the reaction Ta((CH3)3CN)* → Ta(CH3C(CH2)(CH3)N)* + H* on Al-terminated Al3Ta(110) was studied in r2SCAN+rVV10//rev-vdW-DF2 (remark: the same calculation in rev-vdW-DF2 missed its lab check; the barrier may be too low, as DFT didn't follow the whole path), where its activation barrier from the adsorbed reactant equals 0.89 eV.